DFT results

According to r2SCAN on HSE06 geometries, a titanium–oxygen defect pair (Ti_Al–O_N) in wurtzite aluminum nitride (charge +1, spin 1/2, about Cs symmetry, nucleus: N with 3 Al at 1.88 to 1.89 Å and 1 Ti at 2.07 Å, 2.07 Å from the atom with the most spin) has a quadrupole coupling eQVzz/h of ¹⁴N of 0.26 MHz and a net spin on the atom (in its Voronoi cell) of 0.033 electrons.